{"compound": "IrLiTl2Cl6", "space_group": "I4/m", "method": "HSE12s", "remark": "doubtful", "effective mass of electrons [m_0]": 0.75}
{"compound": "AlGa4ScSb6", "space_group": "P3m1", "method": "DFT-r2SCAN", "remark": "doubtful", "effective mass of electrons [m_0]": 0.32}
{"compound": "SnMgPbS3", "space_group": "Imm2", "method": "DFT-PBEsol", "remark": "doubtful: the gap is so narrow that the bands may be inverted", "effective mass of electrons [m_0]": 0.23}
{"compound": "SnAg2CaSe4", "space_group": "I-4", "method": "DFT-r2SCAN", "effective mass of electrons [m_0]": 0.17}